Task: estimate the r2SCAN+rVV10 result for CsAsSeS5 in Pmn21.
Answer: density 3.18 g/cm³, energy above competing phases 40 meV/atom and cohesive energy 3.12 eV/atom

Q: What does DFT-r2SCAN give for Cu$_4$NiGa$_3$Te$_8$ in P2?
A: The density is 6.05 g/cm³, the energy above competing phases is 134 meV/atom, the cohesive energy is 3.10 eV/atom and the states at Fermi level is 0.38 per eV per atom.

Task: estimate the DFT-r2SCAN result for Sc$_8$InSe$_6$S$_6$ in Pm.
Answer: density 3.89 g/cm³, energy above competing phases 32 meV/atom, cohesive energy 5.17 eV/atom and states at Fermi level 0.19 per eV per atom

Task: estimate the DFT-r2SCAN result for KNaSr8Sn2Se6S2 in Pmmn.
Answer: density 4.07 g/cm³ and cohesive energy 4.13 eV/atom

Task: estimate the DFT-r2SCAN result for Rb$_2$Bi$_2$Si$_3$O$_{12}$ in P2$_1$3.
Answer: density 5.24 g/cm³ and cohesive energy 4.93 eV/atom

Q: What does r2SCAN+rVV10 give for PtPbBi in F$\bar{4}$3m?
A: The density is 13.21 g/cm³, the energy above competing phases is 72 meV/atom, the cohesive energy is 4.10 eV/atom and the states at Fermi level is 0.61 per eV per atom.

Task: estimate the r2SCAN+rVV10 result for Cs$_3$AuI$_2$ in P4/mmm.
Answer: density 5.38 g/cm³, energy above competing phases 14 meV/atom and cohesive energy 2.79 eV/atom

Q: What does B3LYP give for Cu$_{16}$InB$_{15}$S$_{32}$ in P$\bar{4}$?
A: The density is 3.95 g/cm³ and the energy above competing phases is 79 meV/atom.

Task: estimate the DFT-r2SCAN result for Ba$_3$Sr$_3$Be$_2$O$_8$ in R32.
Answer: density 5.29 g/cm³, energy above competing phases 29 meV/atom and cohesive energy 5.50 eV/atom

Task: estimate the DFT-r2SCAN result for Ga$_3$O$_4$F in Pnnm.
Answer: density 4.67 g/cm³, energy above competing phases 45 meV/atom and cohesive energy 4.77 eV/atom

Task: estimate the DFT-r2SCAN result for TiW$_2$N$_4$ in P$\bar{3}$m1.
Answer: density 10.19 g/cm³, energy above competing phases 342 meV/atom, cohesive energy 6.30 eV/atom and states at Fermi level 0.32 per eV per atom

Task: estimate the DFT-r2SCAN result for Ir$_3$Cu$_3$Ga$_8$ in Pm$\bar{3}$m.
Answer: density 10.45 g/cm³, energy above competing phases 202 meV/atom, cohesive energy 4.14 eV/atom and states at Fermi level 0.44 per eV per atom

Q: What does r2SCAN+D4 give for Th$_2$SiTe$_2$ in P$\bar{3}$m1?
A: The density is 7.03 g/cm³ and the energy above competing phases is 179 meV/atom.

Task: estimate the DFT-HSE06 result for Ga$_7$Ti$_8$SbO$_{28}$ in P1.
Answer: density 4.22 g/cm³

Task: estimate the DFT-r2SCAN result for Sr3PoO6 in P21/c.
Answer: density 5.98 g/cm³, energy above competing phases -117 meV/atom and cohesive energy 4.79 eV/atom

Q: What does DFT-r2SCAN give for Co3NiSi4 in R3?
A: The density is 6.79 g/cm³, the energy above competing phases is 13 meV/atom, the cohesive energy is 5.15 eV/atom and the states at Fermi level is 0.41 per eV per atom.